Crystal, Symmetry, Case, Method, Remark, Result
SrMgZn2Ga2, No. 12, -, BEEF-vdW, -, electronic DOS in a window of about ±0.4 eV centered on the Fermi energy 0.406 states/eV per atom
CrRh4Ga3, No. 166, "neutral Rh_Ga (8-fold site), supercell of 32 atoms", r2SCAN+rVV10, -, electronic DOS in a window of about ±0.4 eV centered on the Fermi energy 0.531 states/eV per atom; spin polarization near EF 42.65 %; total spin magnetic moment of the cell 15.59 μB; largest local spin magnetic moment μ_spin 3.084 μB
HfNbCN, No. 156, "(11-20) surface, slab thickness = 4.7 Å", r²SCAN, -, electronic DOS in a window of about ±0.2 eV centered on the Fermi energy 0.691 states/eV per atom
CuC2N3 (copper(I) dicyanamide), No. 63, "Ge_N (next to 1 C), 1 in every 24 substituted", r2SCAN+D3(BJ), -, total spin magnetic moment of the cell 1 μB; largest local spin magnetic moment μ_spin 0.096 μB
SnSi3C, No. 8, "neutral V_Si (site 4 of 6), 30-atom cell, chemical potentials of the pure elements", TM, doubtful: it includes the strain energy of another functional's geometry, E_f -0.97 eV
Hg8STe7, Fmm2, "Al substituting for Hg (site 2 of 4), 1 in 16", r2SCAN+rVV10, doubtful: it includes the strain energy of another functional's geometry, substitutional energy -0.47 eV
Co5NiSe8, No. 119, "neutral Ni_i, 28-atom cell, chemical potentials of the pure elements", r²SCAN, -, E_f 0.62 eV
Ti2Si, No. 194, "(10-10) surface, slab thickness = 11.4 Å", r²SCAN, -, surface energy 2.45 J/m^2
Ca2MnI6, -, "neutral I vacancy in a sheet, 36-atom cell", GGA-PBEsol, -, total spin magnetic moment of the cell 19 μB; largest local spin magnetic moment μ_spin 4.387 μB
MgCN2 (magnesium cyanamide), No. 166, "Cr_Mg, 1 in every 16 substituted", HSE, -, calculated energy gap between occupied and unoccupied states 2.314 eV; total spin magnetic moment of the cell 4 μB; largest local spin magnetic moment μ_spin 3.624 μB
RhNiCuGa, F-43m, -, GGA-PBEsol, without LO-TO splitting, highest Γ-point phonon frequency 244 cm⁻¹
WMo3Se6Te2, No. 44, "neutral W_Se (site 1 of 3), supercell of 24 atoms", HSE, "doubtful: the run may have ended in a false, metastable or unconverged electronic or spin state", calculated largest energy gap near the Fermi level 0.251 eV; calculated energy gap between occupied and unoccupied states 0.000 eV
Rh6Al2B, No. 225, "(111) surface, slab thickness = 9.0 Å", HSE, doubtful: it includes the strain energy of another functional's geometry, surface energy 1.94 J/m^2
Rh2NiZn3, No. 164, "Al_Zn (next to 1 Ni, 7 Rh and 6 Zn), 1 in every 18 substituted", r2SCAN+rVV10, -, electronic DOS in a window of about ±0.4 eV centered on the Fermi energy 0.380 states/eV per atom
La2Cu2O5, No. 55, "Na_La, 1 in every 8 substituted", GGA-PBEsol, -, electronic DOS in a window of about ±0.4 eV centered on the Fermi energy 0.227 states/eV per atom
Mg4La5Al, No. 123, -, PET-OMat-S (machine-learned potential), -, formation enthalpy -0.16 eV atom⁻¹